Simulation summary

Formula, Space group, System, Theory, N(E) within ~0.4 eV of EF [states/eV per atom]
Ta-W-Mo compound TaWMo, No. 107, "substitutional Nb impurity at the W site, dopant: Nb, 20%", DFT-PBE, 0.494
Ti2GaAl, Pmmm, -, PW91, 0.822
cobalt nickel silicide (CoNi3Si2), No. 26, "substitutional Sb impurity at the Si site (next to 4 Co and 6 Ni), site fraction 1/8", DFT (r2SCAN), 0.480
titanium molybdenum phosphide (TiMoP2), No. 44, "substitutional As impurity at the P site (next to 4 Mo and 2 Ti), site fraction 1/18", DFT (r2SCAN), 0.280